## magnesium metastannate [Cm]
GGA-PBE results
mean radius of the first coordination shell around the tin site: 2.073 Å

## AgSbSn2O6 [R3]
GGA-PBE results
remark: doubtful: the result may have an error that comes from the set-up or the analysis
mean radius of the first coordination shell around the tin site: 2.087 Å

## Sn3SSeTe [Cm]
GGA-PBE results
mean radius of the first coordination shell around the tin site: 2.986 Å

## HfO₈Sn₃ [Cm]
GGA-PBEsol results
mean radius of the first coordination shell around the tin site: 2.056 Å

## Sn2CGe [Cm]
GGA-PBEsol results
mean radius of the first coordination shell around the tin site: 2.340 Å

## Ge3Sn8C3 [Cm]
GGA-PBE results
mean radius of the first coordination shell around the tin site: 2.651 Å